Computed values

Within rev-vdW-DF2, a neutral W vacancy (site 2 of 3) in NbW3S8 (Pmm2) (24-atom cell, from the pure elements) (remark: doubtful: it includes the strain energy of another functional's geometry) is found to have an E<sub>f</sub> of 6.17 eV.
A neutral Sb vacancy in rock-salt LaSb (Fm-3m) (32-atom cell, Sb-rich) was studied in DFT (LDA) (remark: doubtful: it includes the strain energy of another functional's geometry), where its E<sub>f</sub> equals 3.24 eV.